{"compound": "B20 manganese silicide", "system": "(001) face, d_slab = 6.7 Å", "method": "WC", "work function [eV]": 4.4}
{"compound": "CdO", "space_group": "Fm-3m", "system": "(001) surface, 16.3 Å film", "method": "LDA", "remark": "doubtful", "work function [eV]": 5.2}
{"compound": "InSbTe3", "space_group": "R3m", "system": "atomically thin sheet, 2L", "method": "LDA", "remark": "doubtful", "work function [eV]": 4.8}
{"compound": "FeB-type lanthanum monosilicide", "system": "(010) face, d_slab = 7.9 Å", "method": "vdW-DF-cx", "work function [eV]": 3.0}